Computed values

Ir$_{5}$In$_{2}$B$_{4}$ (space group Cm) / DFT-r2SCAN / average interband contribution to Im(ε) in the 800–2500 nm range: 24
ThZn$_{2}$ (space group P6/mmm) / DFT-r2SCAN / interband ε$_{2}$ at 3 eV: 6.4 / interband ε$_{2}$ at 5 eV: 7.3
Tl$_{2}$GeS$_{3}$ (space group P-1) / r2SCAN+rVV10 / second-order elastic constant C$_{11}$: 45.2 GPa / second-order elastic constant C$_{12}$: 9.3 GPa / second-order elastic constant C$_{13}$: 12.1 GPa / second-order elastic constant C$_{22}$: 38.5 GPa / second-order elastic constant C$_{23}$: 16.6 GPa / second-order elastic constant C$_{33}$: 50.2 GPa
MgAs$_{2}$ (space group P2$_{1}$/c) / r2SCAN+rVV10 / second-order elastic constant C$_{11}$: 69.0 GPa / second-order elastic constant C$_{12}$: 35.5 GPa / second-order elastic constant C$_{13}$: 33.8 GPa / second-order elastic constant C$_{22}$: 65.1 GPa / second-order elastic constant C$_{23}$: 19.2 GPa / second-order elastic constant C$_{33}$: 79.6 GPa
Y2CoRhGa4 (space group Amm2) / DFT-r2SCAN / ⟨q$_{Bader}$⟩(Y): 1.66 e / ⟨q$_{Bader}$⟩(Co): -0.72 e / ⟨q$_{Bader}$⟩(Rh): -1.31 e / ⟨q$_{Bader}$⟩(Ga): -0.32 e
HoAlO$_{3}$ perovskite / DFT-r2SCAN / Pugh's ratio B/G: 1.69 / speed of sound (longitudinal): 6.99 km/s / v$_{t}$: 4.02 km/s / mean sound speed: 4.46 km/s / characteristic Debye temperature Θ: 616 K / theoretical minimum κ$_{L}$: 1.8 W/(m·K)
K3Na(BO3)2 (space group P-3m1) / DFT-r2SCAN / volume: 15.7 Å3/atom
Ba$_{2}$Ag$_{4}$GeSb$_{3}$ (space group P-4m2) / r2SCAN+rVV10 / reflectance at 450 nm: 41 % / reflectance at 550 nm: 37 % / reflectance at 633 nm: 35 % / reflectance at 650 nm: 36 %
Cs$_{4}$PbMg$_{3}$F$_{12}$ (space group R-3m) / r2SCAN shifted to the HSE06 gap with spin–orbit coupling / static refractive index n(0): 1.54 / optical permittivity ε$_{opt}$: 2.37 / optical constant n at 589 nm: 1.55 / long-wavelength birefringence: 0.002 / birefringence (λ = 589 nm): 0.002 / reciprocal dispersive power: 59
RbFeTiS$_{3}$ (space group Cmcm) / DFT-HSE06 / theoretical band gap E$_{g}$: 1.08 eV
Sr$_{2}$PtZn$_{3}$Ga$_{4}$ (space group P-4m2) / DFT-r2SCAN / reflectance at 450 nm: 49 % / reflectance at 550 nm: 61 % / reflectance at 633 nm: 69 % / reflectance at 650 nm: 69 %
Ba$_{4}$PdO (space group Cmcm) / DFT-r2SCAN / average volume of barium atoms by Bader partitioning: 51.6 Å^3 / average volume of palladium atoms by Bader partitioning: 47.9 Å^3 / average volume of oxygen atoms by Bader partitioning: 20.5 Å^3
NbV$_{2}$Sn (space group P4/mmm) / DFT-r2SCAN / g(E$_{F}$): 0.49 per eV per atom
YScO3 (space group P63cm) / r2SCAN shifted to the HSE06 gap / photon energy at which the direct absorption coefficient reaches 1 μm⁻¹: 5.69 eV / theoretical absorption onset relative to the band gap: 0.81 eV / photon energy at which the direct absorption coefficient reaches 10 μm⁻¹: 6.55 eV / 589 nm absorption coefficient due to k-conserving transitions: 0.00 per μm / photovoltaic efficiency limit of a 0.5 μm film from direct optical transitions: 0.0 %
LaPdCuAl5 (space group Imm2) / DFT-r2SCAN / principal EFG component V$_{zz}$ at the La site: 11.1 ×10²¹ V/m² / lanthanum electric field gradient (EFG) asymmetry parameter: 0.18 / magnitude of C$_{Q}$(La): 55.3 MHz / frequency of the uppermost La NQR line: 11.8 MHz / principal EFG component V$_{zz}$ at the Pd site: 2.34 ×10²¹ V/m² / palladium electric field gradient (EFG) asymmetry parameter: 0.67
Sc2Zn3Ge (space group Pmm2) / DFT-r2SCAN / spontaneous magnetization: 0.013 T / P(E$_{F}$): -2 %
BiThTe (space group P4/nmm) / r2SCAN+rVV10 / worst-axis ρ$_{0λ}$: 107 ×10⁻¹⁶ Ω m²
Y$_{2}$Pt$_{9}$Al (space group Cmmm) / DFT-r2SCAN / occupation n_4d per Y atom: 1.9 / occupied Y 4d band center relative to the Fermi level: -3.23 eV / occupation n_5d per Pt atom: 9.0 / occupied Pt 5d band center relative to the Fermi level: -3.46 eV / occupation n_3p per Al atom: 2.2 / occupied Al 3p band center relative to the Fermi level: -4.34 eV
La2O2ICl (space group P4mm) / r2SCAN shifted to the HSE06 gap / refractive index for 589 nm light polarised normal to the c axis: 2.09 / n (E ∥ c, λ = 589 nm): 2.04
Sr$_{2}$Bi$_{2}$O$_{5}$ (space group P2$_{1}$/m) / DFT-r2SCAN / average volume of strontium atoms by Bader partitioning: 17.6 Å^3 / average volume of bismuth atoms by Bader partitioning: 24.2 Å^3 / average volume of oxygen atoms by Bader partitioning: 17.4 Å^3
YCoGa (space group Pnma) / DFT-r2SCAN / formation energy from the elements: -0.46 eV/atom
TlUF$_{6}$ (space group Fm-3m) / r2SCAN+U / volume: 28.8 Å3/atom
NiPt$_{2}$ (space group Immm) / DFT-r2SCAN / reflectance at 450 nm: 66 % / reflectance at 550 nm: 71 % / reflectance at 633 nm: 73 % / reflectance at 650 nm: 72 %
Th$_{2}$Hg$_{3}$Sn$_{3}$ (space group Pmmm) / DFT-r2SCAN / interband ε$_{2}$ at 0.5 eV: 124 / interband ε$_{2}$ at 0.75 eV: 69 / interband ε$_{2}$ at 1 eV: 45 / interband ε$_{2}$ at 1.25 eV: 30 / interband ε$_{2}$ at 1.5 eV: 23 / interband ε$_{2}$ at 2 eV: 17